First-principles data

Crystal; Space group; Case; Functional; Result
tetragonal AgIn₃Sb₂Te₂; P4̄m2; Bi dopant on a Te site (BiTe), 25% Bi substitution; optB88-vdW; computed HOMO-LUMO energy gap ΔEHL 0.000 eV
cubic tantalum aluminum carbide Ta₃Al₂C; P4₁32; Zn dopant on an Al site (ZnAl), 1/8 substitution; DFT-LDA; computed HOMO-LUMO energy gap ΔEHL 0.000 eV
orthorhombic ZnSiN2; Pna21; Fe substituting for Si, 12.5% Fe; DFT (PBEsol); computed HOMO-LUMO energy gap ΔEHL 0.050 eV
Ag2InGaSe2Te2; C2; Sb substituting for Se, 1 in 8; mBEEF; computed HOMO-LUMO energy gap ΔEHL 0.000 eV
beta-GaS; P6₃/mmc; Ta dopant on a Ga site (TaGa), 1/16 substitution; HSE06+D3(BJ); "computed HOMO-LUMO energy gap ΔEHL 0.728 eV; net magnetic moment of the simulation cell (spin only) 2 μ_B; largest on-site spin moment 1.150 μ_B"
monoclinic Ga₈P₂As₃Sb₃; Pm; Sn dopant on a Ga site (SnGa) (site 1 of 8), 1/16 substitution; optB88-vdW; computed HOMO-LUMO energy gap ΔEHL 0.000 eV
stannite-type Cu₂HgSiTe₄; -; As dopant on a Te site (AsTe), 1/16 substitution; DFT (PBEsol); computed HOMO-LUMO energy gap ΔEHL 0.000 eV
Ba2Cd2As3; C2/m; Al substituting for Cd (site 2 of 2), 1 in 12; BLYP+D3; computed HOMO-LUMO energy gap ΔEHL 0.000 eV
Si4CGe3; Pmm2; Sn substituting for C, 1 in 4; DFT-LDA; computed HOMO-LUMO energy gap ΔEHL 0.000 eV
rock-salt SnSe; -; Ru dopant on a Sn site (RuSn), 1/16 substitution; HISS; computed HOMO-LUMO energy gap ΔEHL 0.178 eV
tetragonal ordered Sn₀.₀₆₂₅Si₀.₄₃₇₅Ge₀.₅; P4̄2m; neutral Si vacancy (VSi) (site 4 of 4), 32-site supercell; r2SCAN meta-GGA; computed HOMO-LUMO energy gap ΔEHL 0.000 eV
monoclinic potassium scandium indium oxide K₂ScInO₄; P2/m; N dopant on an O site (NO) (next to 2 In and 1 Sc), 1/16 substitution; r²SCAN+rVV10; computed HOMO-LUMO energy gap ΔEHL 1.161 eV